## SrLa2Ge6 [P6/mmm, hexagonal]
DFT (r2SCAN) results
unscreened intraband plasma energy: 4.73 eV
smallest eigenvalue of the unscreened plasma frequency tensor: 4.07 eV
lowest plasmon frequency: 13.51 eV
negative of the ratio of the real to the imaginary part of the permittivity at 633 nm: 0.47
fraction of incident sunlight absorbed by an opaque specimen: 39 %
VLT (10 nm film): 25 %

## FeZn2Al [I4/mmm]
DFT (r2SCAN) results
orbital-resolved DOS at EF for Fe 3d (eV⁻¹ per Fe atom): 0.58
orbital-resolved DOS at EF for Zn 3d (eV⁻¹ per Zn atom): 0.009
orbital-resolved DOS at EF for Al 3p (eV⁻¹ per Al atom): 0.15

## SnGeF6 [C2/m]
DFT (r2SCAN) results
m*h,b: 0.95 m_e
m* of holes at 5° from the normal to (001): 2.2 m_e
mh* (5° from a): 3.6 m_e

## HfRuPdGa [I-4m2, tetragonal]
DFT (r2SCAN) results
maximum ρλ over the transport axes: 106 ×10⁻¹⁶ Ω m²

## CoTeO3 [Pnma, orthorhombic]
r2SCAN+U results
largest local spin moment inside an integration sphere: 2.61 Bohr magnetons
mean spin-splitting energy over the uppermost 1 eV of the occupied bands: 0.024 eV
average spin splitting within 1 eV above the conduction band minimum: 0.019 eV
energy of the lowest competing magnetic order relative to the lowest altermagnetic order: 0.4 meV per magnetic atom

## Na2U(PO4)2 [P-3, trigonal]
r2SCAN+U results
⟨q_Bader⟩(Na): 0.91 e
⟨q_Bader⟩(U): 2.78 e
⟨q_Bader⟩(P): 3.87 e
⟨q_Bader⟩(O): -1.54 e

## LaZnAl2 [Pnma, orthorhombic]
DFT (r2SCAN) results
aluminum 3p occupation number per atom: 2.5
EF-referenced center of mass of the occupied Al 3p partial DOS: -2.37 eV

## KTlHgSnTe4 [I222, orthorhombic]
r2SCAN with spin–orbit coupling results
spin-orbit-induced spin splitting in the valence band: 38 meV
spin splitting of the conduction band: 80 meV

## La4SiSeS2 [P2/m]
r2SCAN+rVV10 results
C_abs/V of a small sphere in water (400–700 nm): 19 μm²/μm³
C_abs/V of a small sphere in water (700–1350 nm): 17 μm²/μm³

## TaFeB3 [Cmcm, orthorhombic]
DFT (r2SCAN) results
bulk elastic modulus: 269 GPa

## La6CoIr2Pd [R3, rhombohedral]
DFT (r2SCAN) results
absolute value of the nuclear quadrupole coupling constant of palladium: 106 MHz
highest Pd NQR frequency: 31.7 MHz

## WTeBr9 [P21/m, monoclinic]
r2SCAN+U+rVV10 shifted to the HSE06 gap results
refractive index (589 nm, 30° from c): 2.43
principal refractive index at 589 nm (17° from a): 2.70
nb(589 nm): 2.67

## BaV2As2 [I4/mmm, tetragonal]
DFT (r2SCAN) results
V/N: 22 Å³/atom

## Zr3NiGe3 [C2/m, monoclinic]
DFT (r2SCAN) results
electric field gradient Vzz at Ni: -1.82 ×10²¹ V/m²
electric field gradient asymmetry η at the nickel nucleus: 0.81
absolute value of the nuclear quadrupole coupling constant of nickel: 7.14 MHz
highest Ni NQR frequency: 3.94 MHz

## Li2FeV(P2O7)2 [P1, triclinic]
hybrid DFT (HSE06) results
calculated direct band gap: 2.62 eV

## Na3Tl4AgCl8 [R-3m]
r2SCAN+rVV10 results
ΔEf: -1.5 eV/atom